Calculated properties

Task: estimate the DFT-r2SCAN result for the Ia-3 phase of In2O3 with yttrium incorporated at 3.12% of its indium sites (9.5×10²⁰ dopants per cm³) (periodic array of neutral dopants, site beside 6 O, at the undoped r2SCAN lattice, site symmetry 2, no spin-orbit coupling) (remark: the same calculation in HSE06 missed its lab check; another form is close in energy, and other methods may prefer it).
Answer: computed change in the band gap on doping (between the host-like band edges) 0.114 eV

Q: What does LAK on r²SCAN geometries give for SiC (polytype 3C, space group F-43m, dopant Ga, Si-site dopant occupancy 3.12%, concentration 1.5×10²¹ cm⁻³) (periodic array of neutral dopants, at the undoped r2SCAN lattice, no spin-orbit coupling) (remark: the same calculation in HSE06 missed its lab check)?
A: The computed change in the band gap on doping (between the host-like band edges) is -0.041 eV.

Q: What does HSE06 on r²SCAN geometries give for heavily doped SiGe (F-43m) with 3.7% substitution of Si by Bi ([Bi] = 8.7×10²⁰ cm⁻³) (ordered alloy, periodic array of neutral dopants, at the undoped r2SCAN lattice, no spin-orbit coupling) (remark: this method missed its lab check)?
A: The computed change in the band gap on doping (between the host-like band edges) is -0.080 eV.

Q: What does DFT-r2SCAN give for In2O3 (Ia-3) with Al on 1.56% of the In sites (4.8×10²⁰ cm⁻³) (periodic array of neutral dopants, site beside 6 O, at the undoped r2SCAN lattice, site symmetry -3, no spin-orbit coupling) (remark: the same calculation in HSE06 missed its lab check; another form is close in energy, and other methods may prefer it)?
A: The computed change in the band gap on doping (between the host-like band edges) is 0.000 eV.